| Compound | Symmetry | Case | Functional | Remark | Result |
|---|---|---|---|---|---|
| BeCd3SeTe3 | Amm2 | - | DFT-PBEsol | without LO-TO splitting | highest phonon wavenumber at q = 0 (without LO–TO splitting) 443 cm-1 |
| O | P41212 | at 2 GPa | LC-ωPBE | - | largest on-site spin moment 0.825 μB |
| BaCa$_{2}$Zn$_{11}$ | Immm | +2.25% [001]/[100] shear strain | HISS | - | density of electronic states g(E) within roughly 0.4 eV on either side of the Fermi level 0.269 states/eV per atom |
| AgAu$_{3}$CuSn$_{3}$ | P3m1 | (10$\bar{1}$0) in-plane biaxial strain of +3%, no out-of-plane cell relaxation | DFT-r2SCAN | - | mean nearest-neighbor separation 2.780 Å; shortest center-to-vertex distance in the Ag coordination polyhedron 2.851 Å; largest Ag–ligand distance in the first coordination shell 2.868 Å |
| SrTiNiAs2 | I-4m2 | - | DFT-r2SCAN | - | bulk modulus B 71 GPa |
| Cd$_{4}$PbSe$_{5}$ | Imm2 | -4.5% uniaxial strain parallel to [001] | DFT-r2SCAN | - | cell volume per atom 30.6 A^3/atom |
| Co$_{3}$ORh | Pm$\bar{3}$m | - | DFT (LDA) | - | density of electronic states g(E) within roughly 0.2 eV on either side of the Fermi level 1.298 states/eV per atom; spin polarization P close to the Fermi level -62.99 %; largest on-site spin moment 1.503 μB |
| CGeSi$_{4}$ | Imm2 | - | PET-OMat-S (machine-learned potential) | - | bulk modulus B 103 GPa |
| FeGa$_{5}$U | P4/mmm | +3% uniaxial strain parallel to [110] | SevenNet-0 (machine-learned potential) | - | cell volume per atom 17.5 A^3/atom |
| Al$_{5}$Cu$_{2}$Ni$_{2}$Rh | P4mm | (001) biaxial strain, ε = -0.5% | r²SCAN+SOC | - | density of electronic states g(E) within roughly 0.2 eV on either side of the Fermi level 0.325 states/eV per atom; total energy per atom referenced to zero strain 0.284 meV atom⁻¹; mean in-plane stress σ$_{∥}$ (positive = tensile) -0.936 GPa |
| AlMoNb$_{2}$ | Fm$\bar{3}$m | - | PET-OMat-S (machine-learned potential) | - | lowest q = 0 optical phonon frequency ν$_{opt}$ (minus sign if imaginary) 127.1 cm-1 |
| ordered ScAs$_{0.5}$Sb$_{0.5}$ | P4/mmm | - | r²SCAN+SOC | doubtful: it includes the strain energy of another functional's geometry | energy difference ΔE with respect to the P63/mmc phase 59.33 meV atom⁻¹ |